With r2SCAN+rVV10, we obtain for the reaction Ta-O + CH3OH → Ta-OCH3 + H-O of one molecule with one Ta-O bond in amorphous Ta2O5 (lowest found in a search over such bonds) (remark: barely checked against measurements; a learned potential made the glass; probably about 0.2 eV too low, to judge by coupled cluster on molecules; the search is unsure in glasses with a metal; the attacked bond doesn't fully break) a transition-state energy (relative to the free gas and the empty glass) of 0.03 eV.

Calculations on a free-standing 1.04 nm diameter [110] nanowire of TaC (Fm-3m) (24 atoms per repeat, as Ta12C12, 300 K, current along the wire) with RPBE on rescaled r2SCAN geometries (remark: not checked against measurements) yield a ballistic conductance (Fermi level shifted by -0.2 eV) of 8.53 G₀, a ballistic conductance (Fermi level shifted by -0.1 eV) of 5.72 G₀, a ballistic conductance (Fermi level shifted by +0.1 eV) of 4.65 G₀ and a ballistic conductance (Fermi level shifted by +0.2 eV) of 5.17 G₀.

Calculations on the band of the symmetric Mo-C stretch of CH bonded to two C and three Mo (mixed with the Mo-C stretch of C bonded to three C and Mo; one mode per cell) at the reacting site after the step Pt(MeCp)Me3 → Pt(MeCp)Me2* + Me* on clean Mo(110) (1.1 nm² cell) with r2SCAN+rVV10 (remark: not checked against measurements; other bonds also changed, which the equation doesn't show; the product may have lower forms) yield an infrared intensity (per cell, field normal to the surface) of 0.2 km/mol.

Calculations on the aqueous cleavage of the Si-O bond of Si(CH3)2-O in the ring Si(CH3)2O(SiH2O)3 (a cluster model of a low-k organosilicate) by acid hydrolysis with H3O⁺ (3 further explicit waters, etchant at 1 mol/L, associative path) with r2SCAN-D4/SMD//B3LYP-D4 (remark: this method missed its lab check; in ωB97M-V/SMD it lies below a neighboring minimum, so is no barrier from that side; probably too high, as the hydronium must stay beside the bond) yield a Gibbs energy of the second transition state relative to the separated reactants (Si-O breaks and H transfer, 25 °C) of 103.4 kJ/mol.